Computed values

cubic Sc3AlO(111) in Pm-3m was studied in r2SCAN, where its workfunction equals 4.04 eV.
The (11-2) surface of CsPt2In in C2/c was studied in r2SCAN, where its workfunction equals 2.83 eV.
orthorhombic LiCdBi(201) in Pnma was studied in r2SCAN+rVV10, where its workfunction equals 3.76 eV.
Within r2SCAN, cubic TaFe2(210) in Fd-3m is found to have a workfunction of 4.00 eV.
Within PBEsol, the (10-10) surface of Hf4VC3As2 in P-3m1 is found to have a workfunction of 3.83 eV.
Within r2SCAN, orthorhombic CeReRuB6(110) in Imm2 is found to have a workfunction of 3.57 eV.
Within PBEsol, cubic TiW2Co(311) in Fm-3m is found to have a workfunction of 4.01 eV.
hexagonal WB4(20-21) in P63/mmc was studied in r2SCAN, where its workfunction equals 5.25 eV.